DFT results

PBEsol gives half-Heusler TiPtGe (F-43m) (+3% biaxial strain in the (110) plane, other dimensions held) a strain energy Es of 34.32 meV/atom and a mean in-plane stress σ∥ (positive = tensile) of 9.865 GPa.
HISS predicts that CuAg2Nb (P4/mmm) (at the lattice parameters of NbRu2Cu) has a net magnetization of 0.83 μB/atom.
PBEsol predicts that NbTl2FrSeS3 (Cm) has an electron band mass of 0.61 mₑ.
PBEsol predicts that AgIn3As2Te2 (P-4m2) has a ΔEf of -0.20 eV atom⁻¹.